Mg4Zn3O7 (R-3m, no. 166), R-3m ordering, 29% unlike pairs by vdW-DF2 (remark: doubtful: it includes the strain energy of another functional's geometry) → E_f -2.47 eV atom⁻¹
Pb2AlNbO6 (Pmm2, no. 25) by SevenNet-l3i5 (machine-learned potential) → E_f -2.08 eV atom⁻¹
WB4 (tungsten tetraboride) (Immm, no. 71) by r2SCAN+rVV10 (remark: doubtful: it includes the strain energy of another functional's geometry) → E_f -0.13 eV atom⁻¹
Y2ScAlN4 (I4/mmm, no. 139) by PBE → E_f -1.34 eV atom⁻¹
Sn3Si5 (P3m1, no. 156) by PBEsol → E_f 0.19 eV atom⁻¹
Ta2Mo2Ge3Si5 (Amm2, no. 38) by r2SCAN → E_f -0.26 eV atom⁻¹
Pb2SSe (P4/nmm, no. 129) by r2SCAN (remark: doubtful: it includes the strain energy of another functional's geometry) → E_f -0.67 eV atom⁻¹
Hf2VCN2 (P-3m1, no. 164) by PBE (remark: doubtful) → E_f -1.23 eV atom⁻¹
AlGa3P3As (Cm, no. 8) by r2SCAN → E_f -0.56 eV atom⁻¹
zinc-blende boron phosphide by MACE-MPA-0 (machine-learned potential) → E_f -0.41 eV atom⁻¹; vs measured: formation enthalpy -29 kcal/mol (cubic, 295 K, from violet phosphorus)
BaSrZr2O6 (Pmm2, no. 25) by PW91 (remark: doubtful: it includes the strain energy of another functional's geometry) → E_f -3.34 eV atom⁻¹
Sc2CaTiO6 (R3, no. 146) by SevenNet-l3i5 (machine-learned potential) → E_f -3.29 eV atom⁻¹
Sc2O2S (scandium oxysulfide) (I4/mmm, no. 139) by PBE → E_f -2.89 eV atom⁻¹; vs measured: Sc2O2S (hexagonal, P63/mmc): formation enthalpy -1828 kJ/mol (298 K)
Re2S2SeTe (P3m1, no. 156) by PBE+D3(BJ) → E_f -0.15 eV atom⁻¹
HoMnRh (Pnma) by PBE → E_f -0.45 eV atom⁻¹
W3Hf4MoSi8 (Pm, no. 6) by r2SCAN (remark: doubtful: it relaxed to a cell whose proportions differ from the given one's by over 8%) → E_f -0.37 eV atom⁻¹
Cd2PCl (P3m1, no. 156) by r2SCAN (remark: doubtful: it includes the strain energy of another functional's geometry) → E_f -0.48 eV atom⁻¹
W3Mo5N8 (Cm, no. 8) by vdW-DF-cx (remark: doubtful: it includes the strain energy of another functional's geometry) → E_f -0.58 eV atom⁻¹
MoMnHgAl9 (P-6m2) by MACE-MPA-0 (machine-learned potential) → E_f -0.02 eV atom⁻¹
Eu3Cu3Bi4 (I-43d, no. 220) by PBE+U → E_f -0.42 eV atom⁻¹
Ti2V2S7Se (Pm, no. 6) by optB88-vdW (remark: doubtful: it includes the strain energy of another functional's geometry) → E_f -1.20 eV atom⁻¹
CsGeI2Br (Fmmm, no. 69) by PET-OMat-S (machine-learned potential) → E_f -1.00 eV atom⁻¹
Ge2Si3C3Sn2 (P3m1, no. 156) by rev-vdW-DF2 → E_f 0.26 eV atom⁻¹
La2Ag2Ge3O10 (I4/mmm) by rVV10 (remark: doubtful: it includes the strain energy of another functional's geometry) → E_f -1.93 eV atom⁻¹
GeVP3 (Pnma) by PBE → E_f -0.14 eV atom⁻¹
HfNb4C5 (R-3m, no. 166) by PBE → E_f -0.71 eV atom⁻¹
Ta3WO8 (Cmmm, no. 65) by rSCAN (remark: doubtful: it includes the strain energy of another functional's geometry) → E_f -2.61 eV atom⁻¹
ScAlN2 (R-3m) by PBEsol → E_f -1.67 eV atom⁻¹
MgCaCl2Br2 (Cm) by LDA (remark: doubtful: it includes the strain energy of another functional's geometry) → E_f -2.20 eV atom⁻¹
Ru11Co (Pmm2, no. 25) by SevenNet-0 (machine-learned potential) → E_f 0.04 eV atom⁻¹
LiBaBi (P-62m) by PBE+D3(BJ) → E_f -0.83 eV atom⁻¹
KLiMnF4 (P63, no. 173) by PBE+U → E_f -2.97 eV atom⁻¹